| Formula | Method | Remark | Result |
|---|---|---|---|
| AlInAs₂(001) (P-4m2) [zincblende (100)] on a Li₃N(10-10) (P6/mmm) substrate | r2SCAN+rVV10 | - | work of separation 1.71 J/m²; shortest distance across 1.80 Å; interface dipole 2.02 eV |
| SiO₂(110) (I-42d) on a CdF₂(111) (Fm-3m) substrate | r2SCAN+rVV10 | - | work of separation 0.68 J/m²; interface dipole 0.82 eV |
| AuSn(10-11) (P6₃/mmc) on an AuSn₄(010) (Ccce) substrate | r2SCAN+rVV10 | the work of separation and contact potential missed their lab checks | work of separation 1.16 J/m²; contact potential -0.01 eV |
| BN(111)B (F-43m) on a CaCO₃(0001) (R-3c) substrate | r2SCAN+rVV10 | - | work of separation 1.87 J/m²; shortest distance across 1.49 Å; interface dipole 2.84 eV |